{"formula": "diffusion of Ti within the plane of the Σ3 (111)/[1-10] symmetric tilt GB of FCC Ir", "xc": "RPBE", "remark": "the same calculation in r2SCAN missed its lab check", "activation energy for migration of the Ti–vacancy pair on Ir sites along [1-10] [eV]": 2.37, "activation energy for migration of the Ti–vacancy pair on Ir sites along [11-2] [eV]": 2.37}